Simulation summary

When Ir replacing Ga (Ir_Ga) in Ga1 N1 (charge -1, spin 3/2, about C3v symmetry, nucleus: Ga with 4 N at 1.95 Å, 5.25 Å from the atom with the most spin) is calculated with r2SCAN on HSE06 geometries (remark: the isotropic part lacks core polarization; in a test radical the isotropic part was over 25% off the all-electron value), the isotropic ⁶⁹Ga hyperfine coupling a is 8.48 MHz and the axial ⁶⁹Ga hyperfine coupling b (A∥ = a + 2b) is 0.48 MHz.